Calculated properties

HSE06 gives a defect pair of Fe replacing Ga and Ca replacing Ga in hexagonal GaN (charge +1, spin 5/2, about Cs symmetry, nucleus: N with 3 Ga at 1.97 Å and 1 Ca at 2.31 Å, 5.3 Å from the atom with the most spin) (remark: the ground state is unsure) an isotropic ¹⁴N hyperfine coupling a of 5.31 MHz, an axial ¹⁴N hyperfine coupling b (A∥ = a + 2b) of 7.06 MHz, a quadrupole coupling eQVzz/h of ¹⁴N of 3.97 MHz, a field-gradient asymmetry η of 0.02, a net spin on the atom (in its Voronoi cell) of 0.746 electrons and a net s spin on the atom (in its PAW sphere) of 0.019 electrons.
PBEsol on HSE06 geometries predicts that a defect pair of Ca replacing Al and Ca replacing Al in wurtzite AlN (charge 0, spin 1, about C1 symmetry, nucleus: N with 3 Al at 1.90 to 1.95 Å and 1 Ca at 2.19 Å, 3.4 Å from the atom with the most spin) has an isotropic ¹⁴N hyperfine coupling a of 7.47 MHz, an axial ¹⁴N hyperfine coupling b (A∥ = a + 2b) of 12.4 MHz, a quadrupole coupling eQVzz/h of ¹⁴N of 3.02 MHz and a net spin on the atom (in its Voronoi cell) of 0.526 electrons.
r²SCAN on HSE06 geometries predicts that Cr replacing B in cubic BN (charge 0, spin 3/2, about C2v symmetry, nucleus: N with 4 B at 1.53 to 1.57 Å, 3.99 Å from the atom with the most spin, mean of 2 alike) (remark: in a test radical the isotropic part was over 25% off the all-electron value) has an isotropic ¹⁴N hyperfine coupling a of 2.44 MHz and an axial ¹⁴N hyperfine coupling b (A∥ = a + 2b) of 0.28 MHz.
PBEsol on HSE06 geometries predicts that Ag replacing Si in β-Si3N4 (charge -1, spin 1, about Cs symmetry, nucleus: N with 3 Si at 1.72 to 1.74 Å, 4.62 Å from the atom with the most spin) has an isotropic ¹⁴N hyperfine coupling a of 3.26 MHz, an axial ¹⁴N hyperfine coupling b (A∥ = a + 2b) of 1.37 MHz, a quadrupole coupling eQVzz/h of ¹⁴N of -1.90 MHz and a net spin on the atom (in its Voronoi cell) of 0.052 electrons.
r²SCAN on HSE06 geometries gives a defect pair of N replacing O and Ge replacing La in hexagonal La2O3 (charge +3, spin 1/2, on the O site with 4 La at a mean 2.39 Å, about C1 symmetry, nucleus: N with 1 O at 1.35 Å, 1 Ge at 1.91 Å and 2 La at 2.71 to 2.86 Å, part of the defect and with the most spin) (remark: in a test radical the isotropic part was over 25% off the all-electron value) an isotropic ¹⁴N hyperfine coupling a of 45.4 MHz and an axial ¹⁴N hyperfine coupling b (A∥ = a + 2b) of 33.0 MHz.
PBEsol on HSE06 geometries predicts that a defect pair of N replacing C and Be replacing Si in 4H-SiC (4H polytype, charge 0, spin 1/2, on the hexagonal site of C and the hexagonal site of Si, about Cs symmetry, nucleus: N with 3 Si at 1.85 Å and 1 Be at 1.89 Å, part of the defect, 3.25 Å from the atom with the most spin) has an isotropic ¹⁴N hyperfine coupling a of -0.07 MHz, an axial ¹⁴N hyperfine coupling b (A∥ = a + 2b) of 0.53 MHz, a quadrupole coupling eQVzz/h of ¹⁴N of -1.11 MHz and a net spin on the atom (in its Voronoi cell) of 0.009 electrons.
r²SCAN on HSE06 geometries predicts that a defect pair of a N-on-O antisite defect and F replacing O in sinoite (Si2N2O) (charge +1, spin 1/2, about Cs symmetry, nucleus: N with 2 Si at 1.70 Å, part of the defect and with the most spin) (remark: in a test radical the isotropic part was over 25% off the all-electron value) has an isotropic ¹⁴N hyperfine coupling a of 48.8 MHz and an axial ¹⁴N hyperfine coupling b (A∥ = a + 2b) of 37.4 MHz.